First-principles data

The (100) surface of HfPdCuSi2 (I-4m2) (7.5 Å film) was studied in r2SCAN meta-GGA, where its density of states within about 0.2 eV of the Fermi level equals 0.348 states/eV per atom.